Simulation summary

Compound; Space group; Functional; Mean atomic volume [Å3/atom]
Cd3ZnS2Te2; R3m; PET-MAD-S 1.6 (machine-learned potential); 28.4
trigonal TaWMo2C4; P3m1; MACE-MPA-0 (machine-learned potential); 10.6